## TiCu2S3 [Cmc21, orthorhombic]
r2SCAN shifted to the HSE06 gap results
refractive index for 589 nm light polarised parallel to the a-axis: 5.48
index of refraction along b at a wavelength of 589 nm: 5.00
index of refraction along c at a wavelength of 589 nm: 4.78

## Al2Ag6Y [P4/mmm, tetragonal]
r²SCAN results
spectral width of the indefinite-permittivity range: 0.00 eV
average interband ε₂ between 800 and 2500 nm: 47

## GdFr2F6 [P-62m, hexagonal]
r²SCAN results
volume: 19.6 Å3/atom

## FeMgAg2F7 weberite
r2SCAN+U shifted to the HSE06 gap results
photon energy hν at the 1 per micron onset of direct absorption: 3.55 eV
calculated absorption onset energy minus bandgap: 0.04 eV
photon energy hν at the 10 per micron onset of direct absorption: 3.56 eV
coefficient of direct absorption for 589 nm light: 0.00 per μm
theoretical maximum power conversion efficiency of a 0.5 μm thick solar cell from direct absorption: 1.0 %